crystal; space group; functional; hole transport effective mass at 600 K and a carrier density of 10²¹ cm⁻³ [m_e]; S (p-type, 10²¹ cm⁻³, 600 K, constant τ) [μV/K]; n-type power factor anisotropy at 600 K (best-axis peak over worst-axis value at the same doping); best-to-worst-axis S²σ ratio at 600 K, at the hole concentration that maximizes the best-axis S²σ; Fermi surface complexity factor at an electron concentration of 10²¹ cm⁻³ and 600 K; p-type Fermi surface complexity factor Nv*K* (10²¹ cm⁻³, 600 K)
Cs2Ag2TiS4; #132; Boltzmann transport at a constant relaxation time (r²SCAN's bands fitted to HSE06's, with spin-orbit coupling); 1.35; 73; 1.2; 16.8; 0.2; 0.9
Cs4Ti3S14; #15; Boltzmann transport at a constant relaxation time (r²SCAN's bands fitted to HSE06's, with spin-orbit coupling); 3.67; 62; 70.7; 20.3; 0.2; 0.2
WO3; P4/nmm; Boltzmann transport at a constant relaxation time (r²SCAN's bands fitted to HSE06's, with spin-orbit coupling); 1.58; 127; 1000; 23.8; 1.6; 1.9